DFT results

[r2SCAN meta-GGA] HfZrZnN (space group Cmcm): Fermi-level density of states g(EF) in the presence of SOC = 0.42 per eV per atom, cohesive energy with SOC = 5.57 eV/atom
[r2SCAN meta-GGA] TaFe2Ir (space group P4/mmm, tetragonal): Fermi-level density of states g(EF) in the presence of SOC = 0.62 per eV per atom, cohesive energy with SOC = 6.01 eV/atom
[r2SCAN meta-GGA] Mg6GaSn2 (space group Immm, orthorhombic): Fermi-level density of states g(EF) in the presence of SOC = 0.29 per eV per atom
[r2SCAN meta-GGA] CoRh5Ir4 (space group P4/mmm, tetragonal): Fermi-level density of states g(EF) in the presence of SOC = 1.07 per eV per atom, cohesive energy with SOC = 5.66 eV/atom
[r2SCAN meta-GGA] LaPt3Si (space group P4mm): Fermi-level density of states g(EF) in the presence of SOC = 0.60 per eV per atom, cohesive energy with SOC = 5.93 eV/atom
[r2SCAN meta-GGA] Sc3IrIn3Sn2 (space group P-62m, hexagonal): Fermi-level density of states g(EF) in the presence of SOC = 0.31 per eV per atom
[r2SCAN meta-GGA] NiPd4Au (space group Pmmm, orthorhombic): Fermi-level density of states g(EF) in the presence of SOC = 0.87 per eV per atom
[r2SCAN meta-GGA] Y2IrCu3Ge4 (space group P-4m2, tetragonal): Fermi-level density of states g(EF) in the presence of SOC = 0.34 per eV per atom
[r2SCAN meta-GGA] TiTaCrMn (space group F-43m, cubic): Fermi-level density of states g(EF) in the presence of SOC = 0.90 per eV per atom, cohesive energy with SOC = 4.73 eV/atom
[r2SCAN+rVV10] Ba4PtSBr2 (space group P2/m, monoclinic): Fermi-level density of states g(EF) in the presence of SOC = 0.41 per eV per atom
[r2SCAN meta-GGA] Ag7Te3S (space group Cm): Fermi-level density of states g(EF) in the presence of SOC = 0.36 per eV per atom
[r2SCAN meta-GGA] Y2AuGa7 (space group P4mm, tetragonal): Fermi-level density of states g(EF) in the presence of SOC = 0.19 per eV per atom
[r2SCAN meta-GGA] Pa2PuO6 (space group P-3m1, trigonal): Fermi-level density of states g(EF) in the presence of SOC = 0.42 per eV per atom
[r2SCAN meta-GGA] IrPtZn2 (space group P4/mmm, tetragonal): Fermi-level density of states g(EF) in the presence of SOC = 0.26 per eV per atom, cohesive energy with SOC = 4.01 eV/atom
[r2SCAN meta-GGA] Pd2SbO6 (space group P4_2/mnm, tetragonal): Fermi-level density of states g(EF) in the presence of SOC = 0.21 per eV per atom
[r2SCAN+rVV10] K2TlSnBr6 (space group P2_1/c, monoclinic): Fermi-level density of states g(EF) in the presence of SOC = 0.17 per eV per atom